Computed values

monoclinic PtPdNi2Ge4 (Pm), biaxially strained by +1% in the (001) plane by PBE → atomic volume 16 Å3/atom
trigonal MnFeNi (P3m1) by MEAM (force field) → atomic volume 12 Å3/atom